DFT results

Q: What does r2SCAN + transition-state theory with a kT/h prefactor give for a dangling bond of As3≡Ga• type near the GaAs(110)/HfO2 interface (1.0 Å into the GaAs from interface 2, the lower (110) face of GaAs against HfO2, total charge 0, reaction: Ga• + HCl → Ga-Cl + H) (remark: one path at one site in one model; the released atom ends up bonded, not free; not checked against measurements)?
A: The log10 kr (s⁻¹, ZPE-corrected, T = 125 °C) is -2.0 and the log10 kr (s⁻¹, ZPE-corrected, T = 400 °C) is 4.3.